With r2SCAN molecular dynamics, we obtain for the recoil ejection of Cl from the surface of initially bare Cu(111), then modified (added Cl: 6.1 per nm²) (kick along the outward normal to the Cl atom, which has 3 Cl-Cu bonds to the surface and is outermost, 0.66 nm² cell at 0 K, one trajectory after a recoil of 3.812 eV) a greatest force pulling the Cl back of 1.90 eV/Å, a rise of the Cl at the greatest force of 0.76 Å, an angle of its flight from the normal (as the Cl comes clear) of 1 degrees, a kinetic energy of its lateral motion (as the Cl comes clear) of 0.00 eV, a kinetic energy of the slab (as the Cl comes clear) of 0.08 eV and a largest displacement in the slab (as the Cl comes clear) of 0.15 Å. Calculations on the recoil ejection of Cl from the surface of hydroxylated monoclinic HfO2(-111), with 2.3 terminal OH and 2.3 bridging OH per nm², then modified (OH replaced by Cl: 0.8 per nm²) (kick along the outward normal to the Cl atom, which has 3 Cl-Hf bonds to the surface and is outermost, 1.31 nm² cell at 0 K, one trajectory after a recoil of 6.254 eV) with r2SCAN molecular dynamics (remark: the fragment may still share charge with the slab where its flight was stopped) yield a greatest force pulling the Cl back of 1.59 eV/Å, a rise of the Cl at the greatest force of 0.75 Å, an angle of its flight from the normal (as the Cl comes clear) of 1 degrees, a kinetic energy of its lateral motion (as the Cl comes clear) of 0.00 eV, a kinetic energy of the slab (as the Cl comes clear) of 0.23 eV and a largest displacement in the slab (as the Cl comes clear) of 0.39 Å. With r2SCAN molecular dynamics, we obtain for the recoil ejection of Cl from the surface of ruthenium (0001) (clean starting surface, added chlorine coverage 4.0 nm⁻²) (kick along the outward normal to the Cl atom, which has 3 Cl-Ru bonds to the surface and is outermost, 0.76 nm² cell at 0 K, one trajectory after a recoil of 4.087 eV) a greatest force pulling the Cl back of 2.06 eV/Å, a rise of the Cl at the greatest force of 0.68 Å, an angle of its flight from the normal (as the Cl comes clear) of 1 degrees, a kinetic energy of its lateral motion (as the Cl comes clear) of 0.00 eV, a kinetic energy of the slab (as the Cl comes clear) of 0.03 eV and a largest displacement in the slab (as the Cl comes clear) of 0.08 Å. Calculations on the recoil ejection of Cl from the surface of H-passivated Si(111) (initially one H per top-layer Si) with HCl added at a coverage of 2.6 nm⁻² (kick along the outward normal to the Cl atom, which has 1 Cl-Si bond to the surface and is outermost, 1.15 nm² cell at 0 K, one trajectory after a recoil of 3.997 eV) with r2SCAN molecular dynamics yield a greatest force pulling the Cl back of 2.47 eV/Å, a rise of the Cl at the greatest force of 1.52 Å, an angle of its flight from the normal (as the Cl3Si comes clear) of 51 degrees, a kinetic energy of its lateral motion (as the Cl3Si comes clear) of 0.11 eV, a kinetic energy of its rotation and vibration (as the Cl3Si comes clear) of 0.50 eV and a kinetic energy of the slab (as the Cl3Si comes clear) of 0.30 eV.